First-principles data

Compound	System	Method	Remark	Ga 1s BE shift (initial state only) vs. mean Ga BE of the defect-free film [eV]	Initial-state Ga 1s core-level binding energy shift relative to the same atom in the defect-free structure [eV]
amorphous In-Ga oxide (In:Ga = 1:2)	Ga atom (bonded to 4 O; 3.13 Å from the defect) at an O vacancy (charge +2; the missing O was bonded to 2 In and 1 Ga; nearest metals In at 1.6 Å, Ga at 2.6 Å, In at 2.6 Å, Ga at 3.1 Å and Ga at 3.6 Å)	r²SCAN	not checked against measurements; a learned potential made the glass; includes a lasting rearrangement of the glass; without the cell's charged background, about 0.2 eV higher per unit of positive charge; with the core hole its sign may differ	0.18	0.24
amorphous Ga-Zn oxide (Ga:Zn = 5:1)	Ga atom (bonded to 4 O; 2.68 Å from the defect) at interstitial H (charge +1; as a hydroxyl; nearest metals Ga at 2.5 Å, Ga at 2.6 Å, Ga at 2.6 Å, Ga at 2.7 Å and Ga at 3.3 Å)	r²SCAN	not checked against measurements; a learned potential made the glass; includes a lasting rearrangement of the glass; without the cell's charged background, about 0.2 eV higher per unit of positive charge; with the core hole its sign may differ	0.32	0.08